DFT results

At the GW (G₀W₀@PBE) level, Li6NBr3 (Fm-3m) shows a calculated band gap of 3.6 eV.